Relaxed structures from a DFT study of interstitial O near the interface of amorphous ZrO2 on amorphous Al2O3

They can include metastable forms and reference structures, such as a clean host or a free molecule. Learned potentials proposed many of the starting structures, and made any amorphous part.

A periodic cell (Al52O159Zr40), relaxed in r2SCAN:
251
Lattice="11 0 0 0 11 0 0 0 23.5601" pbc="T T T"
O 0.692 4.503 0.127
Al 3.283 7.126 0.077
Zr 0.009 6.555 0.156
Zr 4.618 2.262 0.422
Zr 1.119 9.462 0.388
O 9.6 3.077 0.511
O 7.08 7.244 0.518
O 2.312 0.148 0.565
O 3.719 5.405 0.551
Zr 8.115 1.769 0.834
Zr 4.5 9.971 1.028
O 10.099 8.287 1.059
Zr 8.035 8.909 1.087
O 1.655 7.54 1.275
O 4.384 7.77 1.399
O 8.605 10.921 1.418
O 7.433 4.967 1.595
O 0.846 1.919 1.664
O 6.314 9.816 1.799
Zr 5.343 5.801 1.898
O 4.324 1.093 1.992
O 5.006 3.678 1.988
Zr 10.982 3.778 2.134
O 10.205 5.848 2.11
O 0.803 9.779 2.419
O 6.956 1.593 2.602
O 3.352 9.88 2.671
Zr 2.123 0.604 2.767
O 1.613 4.287 3.031
Zr 10.657 8.04 3.062
O 8.511 8.927 3.134
Zr 2.939 7.954 3.242
Zr 8.305 5.336 3.391
O 3.904 6.176 3.373
O 6.678 6.689 3.372
Zr 7.417 10.761 3.511
Zr 5.19 2.414 3.59
O 9.491 3.58 3.559
O 1.245 6.992 3.929
O 3.333 1.601 4.141
O 9.1 0.743 4.183
O 6.944 3.906 4.219
O 9.421 6.949 4.395
O 1.022 0.736 4.478
O 6.056 9.49 4.5
Zr 2.592 5.011 4.57
O 4.404 3.985 4.656
Zr 7.49 7.925 4.898
Zr 8.364 2.495 5.02
O 10.921 8.949 4.976
O 6.493 1.406 5.134
O 3.301 8.544 5.106
Zr 10.431 10.832 5.51
O 1.839 3.392 5.642
O 8.486 9.722 5.614
O 7.618 5.942 5.684
Zr 5.862 4.786 5.948
Zr 2.383 1.379 5.995
O 5.074 6.725 6.081
Zr 10.876 7.117 6.064
O 1.558 5.91 6.241
Zr 4.78 9.287 6.186
O 4.165 0.314 6.281
O 10.061 1.988 6.284
O 10.175 5.131 6.268
O 3.93 5.888 6.447
O 7.719 3.453 6.706
O 6.669 8.335 6.73
O 1.31 10.847 6.794
O 4.832 3.235 7.153
Zr 0.712 4.088 7.19
Zr 5.718 1.38 7.387
Zr 8.494 5.231 7.541
O 1.026 8.116 7.507
O 7.767 0.846 7.618
Zr 7.844 9.744 7.583
O 9.923 10.505 7.578
O 9.406 7.284 7.658
O 1.576 2.31 7.916
Zr 2.664 6.969 7.912
O 6.415 5.262 7.97
O 3.74 8.716 8.026
O 5.826 10.34 7.957
Zr 9.525 1.645 8.25
O 9.987 3.742 8.442
Zr 0.715 9.935 8.487
O 1.45 5.382 8.612
O 3.948 0.989 8.855
Zr 5.09 4.172 9
O 6.142 2.377 9.212
O 4.1 6.009 9.44
O 10.996 0.768 9.533
O 8.423 9.303 9.504
O 8.578 5.588 9.588
Zr 4.316 10.06 9.554
Zr 2.235 1.772 9.792
O 3.204 3.628 9.808
Zr 9.47 7.441 9.911
O 2.181 10.435 9.86
O 8.915 2.179 10.14
O 2.259 7.373 10.139
O 0.056 8.727 10.067
O 5.817 8.501 10.167
Zr 2.118 5.288 10.535
Zr 9.598 4.061 10.63
O 0.807 3.683 10.659
O 5.825 10.95 10.717
Zr 4.538 7.235 11.047
Zr 5.637 1.895 11.128
O 5.61 4.048 11.063
O 10.654 6.065 11.097
Zr 7.301 9.62 11.195
O 3.66 9.052 11.427
Zr 10.178 0.855 11.48
O 3.715 1.582 11.451
O 8.465 7.849 11.605
Zr 1.551 8.945 11.563
O 1.286 1.43 11.782
O 8.212 0.353 11.952
O 8.257 4.463 12.162
O 3.247 5.972 12.194
O 6.192 6.56 12.207
O 10.167 2.727 12.295
Al 6.535 4.823 12.286
O 10.955 10.106 12.305
Al 0.878 3.156 12.387
Al 2.748 1.217 12.918
Al 10.782 6.282 12.871
O 6.475 2.127 12.961
O 1.143 7.462 13.007
Al 7.568 7.352 13.131
O 0.711 4.79 13.195
O 6.979 9.104 13.175
O 2.123 10.465 13.398
Al 8.114 1.35 13.536
O 2.238 2.903 13.546
O 9.124 6.321 13.695
O 4.253 0.645 13.836
Al 2.765 6.61 13.814
O 9.818 0.741 13.87
O 6.629 4.639 14.052
Al 0.33 10.676 14.066
Al 8.415 4.561 14.151
O 3.555 8.2 14.162
Al 5.624 1.538 14.427
Al 3.583 10.017 14.438
O 8.646 2.829 14.479
O 7.032 0.471 14.732
O 4.391 5.88 14.659
Al 1.541 4.083 14.843
Al 6.863 9.7 14.845
O 6.785 7.321 14.912
O 0.861 1.199 15.078
Al 10.226 2.122 15.099
O 1.956 5.83 15.249
Al 4.92 7.548 15.194
Al 5.409 4.633 15.31
O 5.194 9.498 15.446
O 10.825 9.637 15.401
O 10.837 3.838 15.476
O 5.217 2.841 15.562
O 8.234 9.179 15.832
O 8.428 5.212 15.971
O 3.048 10.777 15.959
Al 8.205 7.312 16.095
Al 2.188 1.324 16.233
O 2.389 3.184 16.175
O 9.981 7.079 16.389
O 9.64 1.22 16.511
Al 9.325 10.419 16.548
Al 10.24 5.184 16.608
Al 0.058 8.453 16.691
O 4.327 7.369 16.858
Al 2.254 6.242 16.994
O 5.851 4.893 17.066
Al 4.348 10.3 17.174
Al 5.491 2.422 17.328
O 1.628 7.913 17.34
O 5.272 0.751 17.399
O 7.239 2.844 17.536
Al 7.64 4.65 17.505
O 0.711 5.492 17.539
O 7.356 7.164 17.68
Al 8.502 1.652 17.755
O 10.346 9.691 17.821
O 8.019 10.97 17.814
O 2.462 1.534 17.942
Al 2.519 3.378 17.969
Al 5.615 7.633 18.01
O 9.568 4.356 18.101
O 3.184 5.173 18.074
O 5.55 9.359 18.207
O 2.98 10.064 18.397
O 4.389 3.159 18.59
Al 4.894 4.981 18.639
Al 2.134 8.65 18.876
Al 6.911 10.216 18.917
O 1.143 3.536 19.139
Al 0.129 5.043 19.219
O 7.6 5.106 19.247
O 9.115 2.047 19.33
O 5.306 6.586 19.366
Al 10.68 10.366 19.431
Al 2.668 0.496 19.452
Al 8.001 6.94 19.46
O 9.736 6.827 19.647
O 0.841 0.621 19.747
O 7.667 8.824 19.719
Al 8.794 3.827 19.775
O 0.676 8.974 19.839
O 1.12 6.229 20.162
O 3.045 7.91 20.162
O 6.684 0.415 20.276
Al 0.971 2.297 20.391
O 5.324 4.43 20.449
O 2.726 1.992 20.476
Al 3.954 3.207 20.581
Al 0 7.537 20.595
O 9.433 10.774 20.583
Al 8.245 1.27 20.727
O 10.233 4.236 20.736
O 3.735 10.626 20.764
Al 2.682 6.303 21.006
O 7.817 3.035 21.06
Al 5.698 6.072 21.184
O 7.257 6.933 21.185
O 2.962 4.52 21.346
Al 5.26 0.281 21.449
Al 7.232 8.67 21.427
Al 3.948 8.87 21.386
O 5.045 2.218 21.593
O 5.647 9.352 21.714
Al 6.358 3.454 21.852
O 4.306 6.946 21.941
O 0.41 2.395 22.094
O 0.03 8.053 22.297
Al 9.498 10.612 22.338
O 8.431 0.996 22.497
Al 10.309 3.844 22.544
O 6.345 5.061 22.604
O 8.38 9.275 22.614
O 1.93 6.35 22.657
O 9.38 5.491 22.945
O 3.087 8.917 23.037
Al 2.462 4.544 23.116
O 0.039 10.942 23.082
O 5.105 0.357 23.23
O 2.73 2.772 23.434
Al 1.246 1.521 23.486
O 6.569 2.694 23.508
Al 7.713 5.696 23.527

A periodic cell (Al52O159Zr40, charge +2), relaxed in r2SCAN:
251
Lattice="11 0 0 0 11 0 0 0 23.5601" pbc="T T T"
O 0.724 4.478 0.067
Zr 0.048 6.505 0.161
Zr 1.149 9.448 0.293
Zr 4.604 2.224 0.431
O 2.342 0.127 0.452
O 9.608 3.061 0.483
O 3.894 5.318 0.489
O 6.947 7.142 0.481
Zr 8.09 1.797 0.794
O 9.872 8.085 1.004
Zr 7.944 8.785 0.994
Zr 4.43 9.969 0.979
O 4.34 7.684 1.427
O 8.47 10.891 1.36
O 7.483 4.902 1.516
O 1.368 7.607 1.49
O 0.831 1.855 1.588
O 6.225 9.679 1.766
Zr 5.454 5.728 1.906
O 4.33 1.002 1.996
O 5.012 3.617 2.07
Zr 0.019 3.712 2.077
O 10.247 5.712 2.073
O 0.556 9.924 2.218
O 3.146 9.779 2.539
Zr 1.993 0.544 2.726
O 6.966 1.609 2.696
O 1.734 4.218 2.864
Zr 10.65 8.095 2.921
O 8.531 8.922 3.085
Zr 2.965 7.838 3.176
Zr 8.422 5.338 3.276
O 6.819 6.689 3.28
Zr 7.417 10.696 3.266
O 3.996 6.103 3.42
Zr 5.108 2.328 3.622
O 9.609 3.505 3.562
O 1.29 6.826 3.978
O 3.217 1.601 4.091
O 7.136 3.97 4.162
O 9.493 6.916 4.343
O 8.911 0.57 4.371
O 0.93 0.689 4.448
Zr 2.615 4.838 4.476
O 6.175 9.694 4.557
O 4.422 3.918 4.755
O 0.113 8.976 4.773
Zr 7.54 7.929 4.897
Zr 8.465 2.461 4.993
O 3.406 8.571 4.967
O 6.298 1.974 5.429
O 1.656 3.392 5.577
O 5.212 6.396 5.609
Zr 10.409 10.728 5.58
O 7.533 6.02 5.782
Zr 0.279 7.136 5.783
O 8.736 9.343 5.81
Zr 2.276 1.39 5.964
Zr 6.119 4.3 5.987
Zr 4.757 9.411 6.207
O 4.124 0.393 6.282
O 10.099 1.911 6.262
O 2.027 5.924 6.278
O 10.343 5.48 6.503
O 4.598 7.01 6.533
O 7.99 3.541 6.687
O 6.537 8.378 6.665
O 1.29 10.818 6.784
O 4.769 3.293 7.281
Zr 0.77 4.129 7.294
Zr 5.668 1.356 7.511
O 0.944 8.081 7.481
O 7.744 0.788 7.56
O 9.925 10.512 7.647
Zr 8.526 5.416 7.651
Zr 7.882 9.582 7.699
O 1.663 2.351 7.897
O 6.437 5.199 7.918
O 8.895 7.516 8.005
O 3.589 8.878 8.019
O 5.797 10.322 8.001
Zr 2.661 7.054 8.072
Zr 9.47 1.643 8.23
O 10.04 3.752 8.434
Zr 0.724 9.963 8.544
O 1.455 5.43 8.672
O 3.951 1.009 8.916
Zr 5.089 4.228 9.083
O 6.156 2.411 9.264
O 4.171 6.109 9.399
O 0.025 0.829 9.516
Zr 4.292 10.084 9.617
O 8.581 5.57 9.677
O 8.469 9.539 9.675
Zr 2.224 1.818 9.843
O 3.185 3.71 9.868
O 2.167 10.475 9.935
Zr 9.429 7.515 10.014
O 8.906 2.184 10.127
O 2.234 7.407 10.134
O 0.062 8.757 10.089
O 5.826 8.532 10.169
Zr 2.024 5.321 10.632
O 0.795 3.653 10.669
Zr 9.592 4.041 10.659
O 5.775 10.985 10.786
O 5.599 4.087 11.117
O 10.687 6.076 11.112
Zr 4.584 7.248 11.088
Zr 5.62 1.93 11.184
Zr 7.264 9.694 11.28
Zr 10.154 0.847 11.48
O 3.684 1.635 11.475
O 3.667 9.041 11.456
Zr 1.547 8.98 11.622
O 8.424 7.899 11.673
O 1.264 1.42 11.813
O 8.183 0.418 12.001
O 8.265 4.462 12.203
O 3.242 6.007 12.188
O 6.199 6.572 12.245
O 10.152 2.716 12.309
Al 6.548 4.832 12.339
O 10.935 10.112 12.326
Al 0.863 3.139 12.413
Al 2.734 1.222 12.945
Al 10.775 6.293 12.896
O 6.46 2.164 13.002
O 1.14 7.473 13.023
O 0.737 4.804 13.164
Al 7.552 7.381 13.19
O 6.94 9.129 13.238
O 2.118 10.451 13.406
Al 8.111 1.379 13.584
O 2.237 2.913 13.556
O 9.123 6.337 13.718
O 4.254 0.639 13.826
Al 2.769 6.615 13.83
O 9.809 0.746 13.894
O 6.629 4.637 14.095
Al 0.316 10.688 14.084
Al 8.418 4.571 14.193
O 3.567 8.201 14.166
Al 5.606 1.543 14.445
O 8.653 2.841 14.518
Al 3.59 10.016 14.452
O 4.383 5.863 14.651
O 7.019 0.498 14.774
Al 1.553 4.095 14.85
O 6.778 7.308 14.938
Al 6.853 9.732 14.9
O 0.875 1.209 15.061
Al 10.238 2.134 15.112
Al 4.92 7.533 15.199
Al 5.391 4.615 15.333
O 1.95 5.841 15.256
O 10.827 9.646 15.416
O 10.845 3.86 15.466
O 5.183 9.5 15.484
O 5.2 2.813 15.609
O 8.235 9.179 15.847
O 8.436 5.221 15.986
O 3.07 10.807 15.965
Al 8.216 7.308 16.097
Al 2.184 1.337 16.234
O 2.387 3.192 16.177
O 9.99 7.081 16.391
O 9.681 1.227 16.528
Al 10.249 5.196 16.62
Al 9.337 10.423 16.554
Al 0.06 8.453 16.698
O 4.306 7.331 16.853
Al 2.268 6.256 17.001
O 5.847 4.895 17.073
Al 4.341 10.291 17.191
O 1.631 7.921 17.347
Al 5.503 2.385 17.368
O 5.314 0.705 17.522
Al 7.634 4.672 17.52
O 7.243 2.853 17.567
O 0.714 5.516 17.562
Al 8.526 1.669 17.749
O 7.363 7.136 17.674
O 10.339 9.677 17.832
O 8.022 10.993 17.791
O 2.449 1.537 17.941
Al 2.508 3.381 17.966
Al 5.615 7.598 17.988
O 9.566 4.365 18.107
O 3.17 5.169 18.09
O 5.521 9.315 18.206
O 2.971 10.064 18.404
O 4.366 3.14 18.58
Al 4.874 4.958 18.623
Al 6.861 10.257 18.849
Al 2.124 8.653 18.882
O 1.136 3.545 19.134
Al 0.124 5.054 19.233
O 9.148 2.036 19.329
O 7.609 5.12 19.274
O 5.306 6.559 19.344
Al 2.65 0.499 19.444
Al 8.035 6.966 19.433
Al 10.665 10.355 19.432
O 7.665 8.858 19.646
O 0.825 0.611 19.733
O 9.762 6.844 19.653
Al 8.79 3.815 19.765
O 0.678 8.976 19.862
O 3.032 7.894 20.169
O 6.68 0.41 20.267
O 1.102 6.202 20.258
Al 0.94 2.288 20.356
O 5.315 4.391 20.413
O 2.698 1.985 20.482
Al 3.933 3.193 20.567
Al 0.01 7.547 20.624
O 9.421 10.758 20.592
Al 8.25 1.251 20.701
O 10.225 4.223 20.725
O 3.722 10.63 20.767
O 7.807 3 21.036
Al 2.693 6.288 21.014
Al 5.78 6.035 21.087
O 7.291 6.972 21.151
Al 7.228 8.71 21.337
Al 3.965 8.886 21.33
Al 5.259 0.284 21.433
O 2.966 4.518 21.356
O 5.019 2.2 21.597
O 5.648 9.362 21.686
Al 6.341 3.421 21.803
O 4.397 6.914 21.868
O 0.398 2.37 22.065
O 0.117 8.063 22.34
Al 9.473 10.605 22.342
O 8.421 1.001 22.495
Al 10.326 3.828 22.506
O 6.417 5.029 22.498
O 8.347 9.26 22.587
O 2.051 6.377 22.767
O 9.414 5.489 22.918
O 3.169 8.851 23.035
O 0.034 10.915 23.046
Al 2.514 4.524 23.121
O 5.132 0.346 23.229
Al 1.258 1.488 23.409
O 2.738 2.752 23.437
Al 7.735 5.665 23.446
O 6.538 2.702 23.511
Al 3.582 7.04 23.487

A periodic cell (Al52O159Zr40, charge +1, net moment 1 μB), relaxed in r2SCAN:
251
Lattice="11 0 0 0 11 0 0 0 23.5601" pbc="T T T"
O 0.704 4.507 0.114
Zr 0.013 6.539 0.196
Zr 1.129 9.48 0.331
Zr 4.602 2.236 0.421
O 2.307 0.158 0.464
O 9.595 3.074 0.515
O 3.838 5.346 0.483
O 6.962 7.186 0.532
Zr 8.095 1.768 0.803
O 9.892 8.167 1.02
Zr 7.927 8.875 1.044
Zr 4.439 9.984 0.992
O 4.314 7.71 1.431
O 8.517 10.897 1.39
O 1.405 7.621 1.483
O 0.847 1.92 1.631
O 7.437 4.934 1.583
O 6.222 9.774 1.801
Zr 5.376 5.727 1.902
O 4.287 1.012 1.973
O 4.984 3.611 2.033
O 10.189 5.753 2.101
Zr 10.982 3.774 2.154
O 0.558 9.948 2.273
O 3.121 9.778 2.508
O 6.917 1.568 2.565
Zr 2.017 0.579 2.737
O 1.63 4.287 3.038
Zr 10.609 8.163 2.951
O 8.442 8.938 3.111
Zr 2.925 7.861 3.206
Zr 8.321 5.316 3.374
O 3.907 6.07 3.35
O 6.647 6.651 3.383
Zr 7.384 10.749 3.456
Zr 5.176 2.299 3.59
O 9.516 3.568 3.614
O 1.187 7.079 3.974
O 3.293 1.517 4.112
O 9.042 0.696 4.217
O 6.968 3.891 4.214
O 9.4 6.952 4.338
O 0.973 0.706 4.479
O 6 9.525 4.485
Zr 2.705 4.855 4.587
O 4.438 3.823 4.728
Zr 7.443 7.911 4.884
O 10.886 9.017 4.862
Zr 8.349 2.479 5.043
O 3.021 9.108 4.975
O 6.499 1.399 5.138
O 3.541 7.8 5.469
Zr 10.385 10.818 5.537
O 1.748 3.316 5.617
O 7.529 5.965 5.729
O 8.455 9.606 5.696
Zr 0.058 7.111 5.795
Zr 2.361 1.371 5.976
Zr 5.879 4.676 6.001
O 1.639 5.81 6.099
Zr 4.796 9.449 6.215
O 10.037 1.957 6.306
O 4.2 0.442 6.352
O 10.183 5.341 6.426
O 4.171 5.737 6.571
O 7.696 3.472 6.725
O 6.461 8.248 6.665
O 1.327 10.846 6.815
O 4.898 3.193 7.211
Zr 0.698 4.086 7.198
O 1.012 8.026 7.353
Zr 5.805 1.371 7.48
Zr 8.455 5.302 7.606
Zr 2.867 6.872 7.61
O 9.973 10.388 7.591
O 7.812 0.735 7.684
Zr 7.875 9.505 7.652
O 1.607 2.327 7.932
O 8.962 7.497 7.881
O 6.408 5.298 8.024
O 3.668 8.765 7.978
O 5.836 10.281 7.951
Zr 9.56 1.555 8.277
O 9.985 3.716 8.435
Zr 0.809 9.814 8.431
O 1.536 5.417 8.502
O 4.032 0.976 8.966
Zr 5.046 4.212 9.011
O 6.186 2.44 9.259
O 0.046 0.703 9.535
O 4 6.139 9.463
O 8.591 5.569 9.644
O 8.51 9.471 9.649
Zr 4.329 9.996 9.566
Zr 2.246 1.741 9.799
O 3.19 3.667 9.787
O 2.214 10.409 9.882
Zr 9.41 7.466 9.96
O 8.966 2.136 10.149
O 1.984 7.498 10.07
O 5.89 8.482 10.147
O 0.099 8.651 10.086
Zr 2.053 5.326 10.457
O 0.824 3.681 10.643
Zr 9.613 4.036 10.633
O 5.767 10.929 10.812
Zr 5.595 1.9 11.117
O 5.568 4.12 11.071
O 10.685 6.043 11.087
Zr 4.721 7.159 11.101
Zr 7.318 9.681 11.26
O 3.678 8.893 11.366
Zr 10.188 0.857 11.476
O 3.68 1.666 11.482
Zr 1.557 8.979 11.63
O 8.46 7.876 11.659
O 1.282 1.426 11.792
O 8.203 0.4 11.987
O 3.184 6.074 12.1
O 8.283 4.424 12.18
O 10.194 2.732 12.299
Al 6.569 4.75 12.321
O 6.276 6.512 12.256
O 10.944 10.099 12.314
Al 0.9 3.172 12.385
Al 2.738 1.238 12.941
O 6.455 2.177 12.944
Al 10.787 6.277 12.867
O 1.119 7.486 13.031
O 0.735 4.804 13.196
Al 7.599 7.358 13.184
O 6.965 9.102 13.215
O 2.132 10.455 13.389
Al 8.115 1.381 13.548
O 2.243 2.918 13.558
O 9.139 6.312 13.702
O 4.254 0.646 13.822
Al 2.747 6.626 13.787
O 9.818 0.747 13.877
O 6.646 4.617 14.086
O 3.562 8.209 14.14
Al 0.319 10.685 14.075
Al 8.434 4.565 14.186
Al 5.61 1.566 14.404
Al 3.596 10.023 14.449
O 8.656 2.833 14.496
O 4.392 5.87 14.589
O 7.014 0.504 14.727
Al 1.542 4.105 14.846
O 6.787 7.298 14.928
Al 6.854 9.737 14.867
O 0.876 1.205 15.057
Al 10.239 2.132 15.099
O 1.967 5.851 15.247
Al 4.92 7.536 15.17
Al 5.394 4.63 15.309
O 10.824 9.647 15.409
O 10.837 3.856 15.476
O 5.186 9.5 15.452
O 5.197 2.828 15.576
O 8.227 9.191 15.834
O 8.437 5.219 15.983
O 3.061 10.806 15.959
Al 8.206 7.322 16.104
Al 2.184 1.345 16.231
O 2.379 3.2 16.176
O 9.978 7.092 16.393
O 9.668 1.231 16.516
Al 9.329 10.43 16.55
Al 10.243 5.198 16.622
Al 0.056 8.46 16.697
O 4.311 7.332 16.826
Al 2.265 6.264 16.994
O 5.839 4.9 17.058
Al 4.329 10.31 17.191
Al 5.492 2.408 17.343
O 1.628 7.931 17.345
O 5.294 0.73 17.479
O 7.238 2.857 17.541
Al 7.628 4.67 17.511
O 0.71 5.525 17.553
Al 8.516 1.673 17.745
O 7.351 7.153 17.673
O 10.338 9.693 17.826
O 8.012 10.996 17.785
O 2.445 1.546 17.939
Al 2.502 3.391 17.969
Al 5.602 7.611 17.98
O 9.566 4.375 18.113
O 3.167 5.18 18.083
O 5.517 9.333 18.189
O 2.957 10.076 18.402
O 4.37 3.156 18.575
Al 4.874 4.971 18.626
Al 2.112 8.664 18.885
Al 6.865 10.253 18.858
O 1.125 3.556 19.135
Al 0.116 5.066 19.233
O 9.132 2.048 19.324
O 7.595 5.122 19.258
O 5.295 6.577 19.341
Al 2.64 0.514 19.448
Al 8.014 6.968 19.438
Al 10.66 10.371 19.434
O 0.816 0.632 19.74
O 9.743 6.853 19.654
O 7.657 8.861 19.655
Al 8.785 3.829 19.773
O 0.664 8.986 19.86
O 1.093 6.227 20.233
O 3.026 7.912 20.167
O 6.668 0.424 20.252
Al 0.935 2.311 20.376
O 5.303 4.418 20.428
O 2.694 2.008 20.474
Al 3.927 3.216 20.581
Al 10.991 7.557 20.632
O 9.412 10.767 20.586
Al 8.237 1.263 20.703
O 10.216 4.24 20.743
O 3.71 10.648 20.758
O 7.793 3.016 21.03
Al 2.673 6.308 21.019
Al 5.751 6.056 21.116
O 7.267 6.977 21.147
Al 3.944 8.904 21.342
Al 5.249 0.299 21.426
O 2.942 4.535 21.352
Al 7.218 8.712 21.354
O 5.018 2.219 21.59
O 5.634 9.371 21.668
Al 6.345 3.442 21.83
O 4.365 6.934 21.885
O 0.391 2.401 22.084
O 0.08 8.073 22.341
Al 9.461 10.605 22.342
O 8.404 0.999 22.483
Al 10.305 3.851 22.548
O 6.403 5.056 22.532
O 8.329 9.273 22.594
O 2.006 6.394 22.748
O 9.385 5.505 22.949
O 3.139 8.878 23.031
Al 2.478 4.543 23.122
O 0.01 10.934 23.062
O 5.113 0.352 23.212
Al 1.24 1.533 23.449
O 2.729 2.775 23.429
O 6.541 2.707 23.503
Al 7.714 5.69 23.516
Al 3.515 7.073 23.507
